compound & symmetry & system & functional & result \\
\hline
cobalt ditelluride (CoTe₂) & - & nanosheet, parallel-stacked bilayer, Te on top of Co & PW91 & DOS within ~0.2 eV of E_F 0.577 states/eV per atom \\
rhombohedral ZnHfO₃ & R3̄c & - & DFT (PBE) & ΔE_f -2.7 eV/atom \\
tetragonal Sr₆SnGeO₂ & P4/mmm & SL with (m, n) = (1, 1) & MACE-MPA-0+D3(BJ) (machine-learned potential) & volume per atom 26 Å³/atom \\
TiSe2 & - & sheet, two layers, turned 180°, Se over Se & PBE+D3(BJ) & calculated band gap 0.3 eV \\